First-principles data

We ran phonons alone in PBEsol, at 300 K on MgPb2H (No. 129) and found that its mean free path of electrons at 300 K is 4.3 nm.
When Li2CuSi (No. 216) is calculated with phonons alone in PBEsol, at 300 K, the mean free path of electrons at 300 K is 15.5 nm.
When C16 Zr2Ni (No. 140) is calculated with phonons alone in r²SCAN, at 300 K, the mean free path of electrons at 300 K is 2.1 nm.
When KSr2Cu2Cl2 (No. 187) is calculated with phonons alone in PBEsol, at 300 K, the mean free path of electrons at 300 K is 11.1 nm.
When Ti2Rh6B (No. 225) is calculated with phonons alone in PBEsol, at 300 K, the mean free path of electrons at 300 K is 7.7 nm.
When BaGa4 (No. 139) is calculated with phonons alone in PBEsol, at 300 K, the mean free path of electrons at 300 K is 10.4 nm.
We ran phonons alone in PBEsol, at 300 K on ZrIn2 (No. 65) and found that its mean free path of electrons at 300 K is 10.3 nm.
We ran phonons alone in PBEsol, at 300 K on ZrNbCAs (P-3m1) and found that its mean free path of electrons at 300 K is 18.6 nm.
When BaPt3Al2 (P6/mmm) is calculated with phonons alone in PBEsol, at 300 K, the mean free path of electrons at 300 K is 9.2 nm.
We ran phonons alone in PBEsol, at 300 K on Ir3AgZn2Al2 (P4/mmm) and found that its mean free path of electrons at 300 K is 27.6 nm.
We ran phonons alone in PBEsol, at 300 K on LiPt2Cu (No. 166) and found that its mean free path of electrons at 300 K is 21.6 nm.
When Li2AuGe (No. 216) is calculated with phonons alone in PBEsol, at 300 K, the mean free path of electrons at 300 K is 9.2 nm.
We ran phonons alone in r²SCAN, at 300 K on Ta3ReTc2 (No. 164) and found that its mean free path of electrons at 300 K is 50.9 nm.
When Li2NiH4 (I4/mmm) is calculated with phonons alone in PBEsol, at 300 K, the mean free path of electrons at 300 K is 23.3 nm.
We ran phonons alone in PBEsol, at 300 K on LuZrTcZn (P4mm) and found that its mean free path of electrons at 300 K is 5.3 nm.
When La2CI (No. 194) is calculated with phonons alone in r²SCAN, at 300 K, the mean free path of electrons at 300 K is 3.7 nm.